Crystal & System & Theory & Remark & Solute segregation energy, referenced to a substitutional site in bulk TiSi$_2$ (negative values favour segregation) [eV] \\
\hline
Zn replacing Ti at the (113) twin boundary in C54-phase TiSi$_2$ & Ti replaced by the solute 3.5 Å from the plane of the boundary, one solute every 0.72 nm², axes a, b, c in order of increasing length & r2SCAN meta-GGA & not checked against measurements & -0.37 \\